Calculated properties

Pd2AuCu4 in Cmcm | DFT-r2SCAN (remark: doubtful: the cell and its end members may not have kept one structure) | ΔH_mix relative to Au3Cu4 (I4/mmm) and Pd3Cu4 (I4/mmm): -31.20 meV per atom